Simulation summary

1. Sc2Ir3Rh3B4 (P2/m, no. 10), iron incorporated on the iridium sublattice (site 1 of 2), 1 in 6: PBEsol density of states within about 0.4 eV of the Fermi level 0.423 states/eV per atom
2. AuCu2In4 (C2/m), (100) surface, 3.6 Å film: HISS calculated band gap 0.0 eV
3. BiSe2 (C2/m, no. 12), freestanding sheet, 1 layer: HSE06+D3 mean distance to the nearest neighbour 2.564 Å, height between the outermost atoms 3.342 Å, lattice constant a 4.196 Å, lattice constant b 15.58 Å
4. Hf6FeIn2 (P-62m), Zn substituting for In, 1 in 6: PBEsol density of states within about 0.4 eV of the Fermi level 1.049 states/eV per atom